DFT results

HSE06 ΔSCF on r2SCAN geometries gives the Zr_Hf-Al_Hf complex in monoclinic hafnium dioxide [P2₁/c] (charge -1, atom: Al with 6 O at 1.85 to 2.11 Å, part of the defect) (remark: such values missed their lab check, which had only other elements) an Al 2p binding energy minus that of aluminum substituting for hafnium in charge state -1 of 0.01 eV.
HSE06 ΔSCF on r2SCAN geometries predicts that the Ni_Al defect in rhombohedral lanthanum aluminum oxide (charge +1, atom: Al with 6 O at 1.87 to 1.98 Å, 3.8 Å from the defect) (remark: such values missed their lab check, which had only other elements) has an Al 2p core-level shift relative to the perfect crystal of 0.19 eV.
HSE06 ΔSCF predicts that an Al atom (bonded to 4 O at 1.77 to 2.01 Å and 1 N at 2.01 Å; bonded to the added N; 0.1 Å into the amorphous InGa3Zn2O8 from the interface) at N on O's site with added H (charge 0; 1.0 Å into the amorphous InGa3Zn2O8 from the interface) in a stack of amorphous Al₂O₃ film on amorphous InGa₃Zn₂O₈ (remark: atoms' shifts narrowly missed their lab check; one small model of the interface; the frozen core made Al's shifts 12% off in test molecules; includes this model's interface dipole) has an E_B − ⟨E_B⟩ for Al 2p (average taken inside the amorphous Al₂O₃ without the defect) of -0.08 eV.
HSE06 ΔSCF on r2SCAN geometries gives the F_O-C_O complex in alpha-aluminium oxide [R3̄c] (charge -3, atom: Al with 1 F at 1.89 Å, 2 O at 1.89 to 1.96 Å and 1 C at 2.07 Å, part of the defect) (remark: such values missed their lab check, which had only other elements) an Al 2p core-level shift relative to the perfect crystal of -2.68 eV.
PBEsol ΔSCF on HSE06 geometries predicts that an Al atom (bonded to 1 H at 1.76 Å and 4 N at 1.93 to 1.98 Å; bonded to the added H; 5.8 Å into the Al0.25Ga0.75N from the interface at the metal face (0001) of Al0.25Ga0.75N) at interstitial H (charge -1; 5.1 Å into the Al0.25Ga0.75N from the interface at the metal face (0001) of Al0.25Ga0.75N) in a stack of Si₃N₄/Al₀.₂₅Ga₀.₇₅N (polar faces) (remark: atoms' shifts narrowly missed their lab check; one small model of the interface; the frozen core made Al's shifts 12% off in test molecules) has an Al 2p binding energy shift with respect to the same atom without the defect of -0.64 eV, an initial-state contribution to the Al 2p core-level shift relative to the same atom without the defect of -0.54 eV and a ΔE_B^final(Al 2p), screening term only, vs. the same atom without the defect of -0.10 eV.
HSE06 ΔSCF on r2SCAN geometries gives the Al_Ga-Al_Ga complex in hexagonal gallium(III) nitride (charge 0, atom: Al with 4 N at 1.89 to 1.90 Å, part of the defect) (remark: such values missed their lab check, which had only other elements) an Al 2p binding energy minus that of aluminum substituting for gallium in charge state 0 of 0.03 eV.
HSE06 ΔSCF on r2SCAN geometries predicts that the Pd_Al defect in 2H-aluminium nitride (charge -3, atom: Al with 4 N at 1.84 to 1.98 Å and 1 Pd at 2.58 Å, 2.6 Å from the defect) (remark: such values missed their lab check, which had only other elements) has an Al 2p core-level shift relative to the perfect crystal of -1.62 eV.
r2SCAN ΔSCF on HSE06 geometries gives an Al atom (bonded to 4 O at 1.72 to 2.08 Å; 1.8 Å from the defect's centre; 1.6 Å into the amorphous Al2O3 from the interface) at an O vacancy (charge 0; 2.0 Å into the amorphous Al2O3 from the interface) in a stack of amorphous ZrO₂ film on amorphous Al₂O₃ (remark: atoms' shifts narrowly missed their lab check; one small model of the interface; the frozen core made Al's shifts 12% off in test molecules) an E_B − ⟨E_B⟩ for Al 2p (average taken inside the amorphous Al₂O₃ without the defect) of -1.22 eV.